* PbB2Se2S2 in No. 5: DFT-r2SCAN mean interatomic distance between selenium and its 2 nearest neighbouring atoms 2.078 Å, mean interatomic distance between sulfur and its 2 nearest neighbouring atoms 1.924 Å
* As2OSeS in No. 1: r²SCAN+D3(BJ) mean interatomic distance between selenium and its 2 nearest neighbouring atoms 2.458 Å
* W2SnSe5Te in No. 8: r²SCAN+rVV10 mean interatomic distance between selenium and its 2 nearest neighbouring atoms 2.575 Å